Calculated properties

Task: estimate the DFT (LDA) result for a (10-10)-oriented surface of NbMoSi (P-62m) (slab thickness = 17.9 Å) (remark: doubtful: it includes the strain energy of another functional's geometry).
Answer: γ$_{surf}$ 3.04 J m⁻²

Task: estimate the DFT (r2SCAN) result for a neutral Sc vacancy in ScPd$_{5}$S (P4/mmm) (cell size N$_{atoms}$ = 28).
Answer: average nearest-neighbor outward relaxation at the defect site -0.022 Å and largest displacement of a host atom 0.030 Å

Task: estimate the DFT (LDA) result for a (010)-oriented surface of Mg$_{3}$ZnO$_{4}$ (Cm) (slab thickness = 4.9 Å).
Answer: electron affinity 3.39 eV

Q: What does HSE12s give for Ti$_{3}$GaCN (P-3m1)?
A: The near-Fermi-level density of states (DOS, window half-width ≈ 0.4 eV) is 0.338 states/eV per atom.

Task: estimate the DD-RSH-CAM result for Sr$_{3}$CaS$_{4}$ (Cmmm).
Answer: calculated energy gap 4.06 eV

Q: What does v2-sregTM give for a (10-10)-oriented surface of CaCd$_{2}$ (P6$_{3}$/mmc) (slab thickness = 5.1 Å) (remark: doubtful)?
A: The near-Fermi-level density of states (DOS, window half-width ≈ 0.2 eV) is 0.747 states/eV per atom.

Q: What does DFT (r2SCAN) give for V$_{2}$PdNi (Cmmm)?
A: The volume is 12.7 Å³ per atom.

Q: What does HSE12s+SOC give for a (110)-oriented surface of V$_{2}$MoPd (P4/mmm) (slab thickness = 8.7 Å)?
A: The work function is 4.38 eV.

Q: What does r2SCAN+SOC give for Ag substituting for Ir (site 2 of 3) in V3Ir5 (Amm2) (1 in 20)?
A: The near-Fermi-level density of states (DOS, window half-width ≈ 0.4 eV) is 0.781 states/eV per atom.

Task: estimate the SevenNet-l3i5 (machine-learned potential) result for Zr substituting for Ta in 2H-TaS2 (P63/mmc) (1 in 8) (remark: doubtful: it includes the strain energy of another functional's geometry).
Answer: energy of substitution -0.62 eV

Q: What does optB86b-vdW give for Ta$_{2}$W$_{6}$NbMo (Amm2) (remark: doubtful: it includes the strain energy of another functional's geometry)?
A: The formation energy from the elements is -0.07 eV atom⁻¹.

Q: What does DFT-PBEsol give for As at the Fe position in linzhiite (FeSi$_{2}$) (on 1 of 8 sublattice sites)?
A: The near-Fermi-level density of states (DOS, window half-width ≈ 0.4 eV) is 0.436 states/eV per atom, the spin polarization around the Fermi energy is 15.53 %, the M$_{tot}$ per cell is 2.736 μB and the maximum local spin moment is 0.647 μB.

Task: estimate the DFT (LDA) result for a neutral P vacancy (site 1 of 2) in Al3PAsSb (P1) (48-atom cell, from the pure elements) (remark: doubtful: it includes the strain energy of another functional's geometry).
Answer: formation energy E$_{f}$ 3.99 eV

Q: What does DFT (r2SCAN) give for a neutral Sc-on-V antisite in Sc2V2GeSi (P4mm) (24-atom cell) (remark: doubtful: the cells may be in different spin or electronic states, so their differences needn't come from the stated change)?
A: The near-Fermi-level density of states (DOS, window half-width ≈ 0.4 eV) is 0.592 states/eV per atom, the spin polarization around the Fermi energy is 10.71 %, the M$_{tot}$ per cell is 5.246 μB and the maximum local spin moment is 1.187 μB.

Q: What does DFT (LDA) give for the (111) surface of Cs2ZrCl6 (Fm-3m) (12.0 Å film)?
A: The ionization energy is 6.87 eV.

Task: estimate the DFT-PBEsol result for Sc4Sn2S7N (Immm) (far pair) (remark: doubtful: the average over energy may be far from the value at the Fermi level itself, and can even change the other way).
Answer: near-Fermi-level density of states (DOS, window half-width ≈ 0.4 eV) 0.260 states/eV per atom